DFT results

vulcanite (CuTe) in Pmmn, sheet, 2 layers by PBE+D3(BJ) → average DOS within approximately ±0.2 eV of the Fermi level 0.317 states/eV per atom
YNbPd, (110) surface slab, around 9 angstroms thick, outermost palladium swapped out for gold by PBEsol → average DOS within approximately ±0.2 eV of the Fermi level 1.263 states/eV per atom
NbWS4 in #8, ultrathin sheet, N = 2 layers by PBE+D3(BJ) → average DOS within approximately ±0.2 eV of the Fermi level 0.460 states/eV per atom
NiH in Fm-3m, (110) surface, 9.1 Å film by PBEsol → average DOS within approximately ±0.2 eV of the Fermi level 0.613 states/eV per atom
SrHfTe6 in #38, ultrathin sheet, N = 2 layers by LDA → average DOS within approximately ±0.2 eV of the Fermi level 0.362 states/eV per atom
CSi7 in R3m, (11-20) surface, 9.1 Å film by PBEsol → average DOS within approximately ±0.2 eV of the Fermi level 0.259 states/eV per atom
Ti4O5 in #87, (100) face, film thickness 10.0 Å by PBE → average DOS within approximately ±0.2 eV of the Fermi level 0.377 states/eV per atom
Ni3Ga2Sb2 in C2/m, (110) surface, 3.6 Å film by PBE → average DOS within approximately ±0.2 eV of the Fermi level 0.581 states/eV per atom
RuNi, (110) surface slab, approximately 9 Å thick, {100} in cubic notation, with iron replacing the outermost ruthenium by PBE → average DOS within approximately ±0.2 eV of the Fermi level 1.298 states/eV per atom, DOS spin polarization near EF -30.93 %, highest spin magnetic moment among all atomic sites 3.010 μ_B
W3Mo in Immm, (010) surface, 4.5 Å film by PBE → average DOS within approximately ±0.2 eV of the Fermi level 0.909 states/eV per atom
FeSb2 in Pnnm, (010) surface, 16.1 Å film by PBEsol (remark: doubtful) → average DOS within approximately ±0.2 eV of the Fermi level 0.663 states/eV per atom
Li2Au5 in C2/m, (100) surface, 4.7 Å film by PBE → average DOS within approximately ±0.2 eV of the Fermi level 0.224 states/eV per atom
Cu in Fm-3m, (110) surface, 13.9 Å film by LDA → average DOS within approximately ±0.2 eV of the Fermi level 0.291 states/eV per atom
Ta2Si in I4/mcm, (101) surface, 9.8 Å film by RPBE → average DOS within approximately ±0.2 eV of the Fermi level 0.827 states/eV per atom
Pd2GeSi in P21/m, (010) surface, 3.5 Å film by PBE (remark: doubtful) → average DOS within approximately ±0.2 eV of the Fermi level 0.491 states/eV per atom
B2 nickel monoaluminide, (110) face, film thickness 6.1 Å by PBE → average DOS within approximately ±0.2 eV of the Fermi level 0.507 states/eV per atom
NiCo2SiGe in #187, (11-20) face, film thickness 7.6 Å by PBE → average DOS within approximately ±0.2 eV of the Fermi level 1.095 states/eV per atom
GaSnTe2 in #123, (110) face, film thickness 15.2 Å by PBEsol → average DOS within approximately ±0.2 eV of the Fermi level 0.486 states/eV per atom
ordered Al0.75In0.25 in #139, (100) face, film thickness 4.2 Å by r2SCAN → average DOS within approximately ±0.2 eV of the Fermi level 0.565 states/eV per atom
B27 titanium monosilicide, (010) face, film thickness 5.4 Å by PBE → average DOS within approximately ±0.2 eV of the Fermi level 0.592 states/eV per atom
Pt2GeSi, (100) film, about 7 Å thick ({110} on the underlying tetragonal axes), with Ti for the outermost Ge by PBEsol → average DOS within approximately ±0.2 eV of the Fermi level 0.526 states/eV per atom
Ru2Ir in #164, (0001) face, film thickness 13.2 Å by PBEsol → average DOS within approximately ±0.2 eV of the Fermi level 1.165 states/eV per atom
PtPdSi in #119 by PBEsol → average DOS within approximately ±0.2 eV of the Fermi level 0.439 states/eV per atom, ⟨vF⟩ 6.731 10⁵ m/s
YSn3 in #221, (111) face, film thickness 10.6 Å by r2SCAN (remark: doubtful) → average DOS within approximately ±0.2 eV of the Fermi level 0.553 states/eV per atom
HfOs in #221, (110) face, film thickness 11.4 Å by PBEsol → average DOS within approximately ±0.2 eV of the Fermi level 0.614 states/eV per atom
NbS2 in P-3m1 by PBE+D2 → average DOS within approximately ±0.2 eV of the Fermi level 0.535 states/eV per atom, ⟨vF⟩ 4.894 10⁵ m/s
Pt2AgCu4Al3 in #8, (010) face, film thickness 8.4 Å by PBE → average DOS within approximately ±0.2 eV of the Fermi level 0.387 states/eV per atom
Ti3NbN4 in #123, (110) face, film thickness 8.6 Å by PBE → average DOS within approximately ±0.2 eV of the Fermi level 0.464 states/eV per atom
V2TaMoC4 in #12, (010) face, film thickness 6.0 Å by r2SCAN → average DOS within approximately ±0.2 eV of the Fermi level 0.608 states/eV per atom
rock-salt hafnium mononitride, (001) face, film thickness 9.1 Å by r2SCAN+D3(BJ)-ATM → average DOS within approximately ±0.2 eV of the Fermi level 0.477 states/eV per atom
TiCuSb in #194, (10-10) face, film thickness 7.8 Å by WC → average DOS within approximately ±0.2 eV of the Fermi level 0.871 states/eV per atom
Fe2InSb in #4 by PBE → average DOS within approximately ±0.2 eV of the Fermi level 1.022 states/eV per atom, DOS spin polarization near EF -53.91 %, highest spin magnetic moment among all atomic sites 1.843 μ_B